[rev-vdW-DF2] outward migration of atomic phosphorus at the silicon-terminated (021) surface of ZrSi2, axes c < a < b, 1.6 P atoms/nm², from its most stable site up to 2.58 Å deep to that on the surface (remark: not checked against measurements; a whole plane shifted sideways, so it may depend on the slab's size; metastable, as a structure with a displaced host atom lies over 1 eV lower; the saddle leads to a state with a displaced host atom; not the effective barrier, as the route passes a lower minimum that would trap the atom): energy of the saddle point relative to the starting site, without zero-point energy = 0.28 eV
[rev-vdW-DF2] diffusion of O toward the bulk at the Co/Si-terminated CoSi2(110) surface, the most weakly bound atom of an adsorbed layer of 4.9 O atoms/nm² (4 per cell), with the others left on the surface, from its most stable site up to 2.15 Å deep to that 2.15 to 4.3 Å deep (remark: not checked against measurements; a whole plane shifted sideways, so it may depend on the slab's size; not the effective barrier, as the route passes a lower minimum that would trap the atom): energy of the saddle point relative to the starting site, without zero-point energy = 0.61 eV
[r²SCAN+rVV10 on rescaled rev-vdW-DF2 geometries] out-diffusion of B toward the Si-terminated hexagonal MoSi2(10-11) surface, 1.4 B atoms/nm², from its most stable site 2.15 to 4.3 Å deep to that up to 2.15 Å deep (remark: not checked against measurements; the saddle leads to a state with a displaced host atom; not the effective barrier, as the route passes a lower minimum that would trap the atom): energy of the saddle point relative to the starting site, without zero-point energy = 0.68 eV
[BEEF-vdW on rescaled rev-vdW-DF2 geometries] outward migration of atomic carbon at the aluminum-terminated (100) surface of NiAl, 1.5 C atoms/nm², from its most stable site 2.15 to 4.3 Å deep to that up to 2.15 Å deep (remark: not checked against measurements; not the effective barrier, as the route passes a lower minimum that would trap the atom): energy of the saddle point relative to the starting site, without zero-point energy = 0.06 eV
[rev-vdW-DF2] outward diffusion of Si at the N-terminated ε-TaN(10-11) surface, 1.2 Si atoms/nm², from its most stable site 2.15 to 4.3 Å deep to that on the surface (remark: not checked against measurements; a host atom moved far off its site; metastable, as a structure with a displaced host atom lies over 1 eV lower; the saddle leads to a state with a displaced host atom; not the effective barrier, as the route passes a lower minimum that would trap the atom): energy of the saddle point relative to the starting site, without zero-point energy = 0.74 eV
[RPBE on rescaled rev-vdW-DF2 geometries] outward migration of atomic oxygen at the silicon-terminated (10-12) surface of TaSi2, the most weakly bound atom of an adsorbed layer of 9.8 O atoms/nm² (10 per cell), with the others left on the surface, from its most stable site 2.15 to 4.3 Å deep to that up to 2.15 Å deep (remark: not checked against measurements; the saddle leads to a state with a displaced host atom; not the effective barrier, as the route passes a lower minimum that would trap the atom): energy of the saddle point relative to the starting site, without zero-point energy = 0.64 eV
[rev-vdW-DF2] outward migration of atomic fluorine at the aluminum-terminated (110) surface of Al3Ti, the most weakly bound atom of an adsorbed layer of 5.7 F atoms/nm² (4 per cell), with the others left on the surface, from its most stable site 2.15 to 5 Å deep to that up to 2.15 Å deep (remark: not checked against measurements; not the effective barrier, as the route passes a lower minimum that would trap the atom): energy of the saddle point relative to the starting site, without zero-point energy = 0.11 eV
[rev-vdW-DF2] inward diffusion of N at the Ni/Si-terminated NiSi(010) surface, axes b < a < c, 1.7 N atoms/nm², from its most stable site up to 2.15 Å deep to that 2.15 to 4.3 Å deep (remark: not checked against measurements; a host atom moved far off its site; metastable, as a structure with a displaced host atom lies lower; the saddle leads to a state with a displaced host atom; not the effective barrier, as the route passes a lower minimum that would trap the atom): energy of the saddle point relative to the starting site, without zero-point energy = 0.85 eV
[BEEF-vdW on rescaled rev-vdW-DF2 geometries] subsurface Cl migration toward the Si-terminated (111) surface of TiSi2 (C54), axes a < b < c, 1.5 Cl atoms/nm², from its most stable site 2.15 to 4.3 Å deep to that on the surface (remark: not checked against measurements; the clean surface is partly reconstructed; metastable, as a structure with a displaced host atom lies over 1 eV lower; the saddle leads to a state with a displaced host atom; not the effective barrier, as the route passes a lower minimum that would trap the atom): energy of the saddle point relative to the starting site, without zero-point energy = 0.05 eV